First-principles data

## ZnMnTeO6 in P-31c
r2SCAN+U results
largest phonon frequency in the Brillouin zone: 725 cm^-1
mean phonon frequency: 407 cm^-1
first-moment Debye temperature: 781 K
widest gap in the phonon density of states: 64 cm^-1
ZPVE: 75.7 meV per atom
c_v at 298 K: 0.466 kJ/(kg K)

## Mo₂Se₃S in P-6m2, No. 187
r2SCAN and r2SCAN+rVV10 results
high-frequency relative permittivity: 12.7
ionic part of the relative permittivity: 0.26
RI: 3.56
birefringence magnitude: 1.409
normal-incidence reflectivity from ε_∞: 0.316
high-frequency polarizability α_∞: 22.8 Å³ per formula unit